compound & symmetry & method & mean hole mass in r2SCAN [mₑ] & density-of-states mass of the electrons [mₑ] & electron mass in the lightest direction [mₑ] & electron mass in the heaviest direction [mₑ] & electrons' distance to the next band at their edge [eV] & density-of-states mass of the holes [mₑ] \\
\hline
Ba$_2$BiTaO$_6$ & R$\bar{3}$ & a calculation of effective masses (r2SCAN on HSE06's structure, without spin-orbit coupling) & 0.44 & 1.30 & 0.52 & 0.57 & 0.42 & 0.68 \\
IrPS & P213 & a calculation of effective masses (r2SCAN on HSE06's structure, without spin-orbit coupling) & 0.62 & 0.55 & 0.57 & 0.57 & 1.03 & 3.20 \\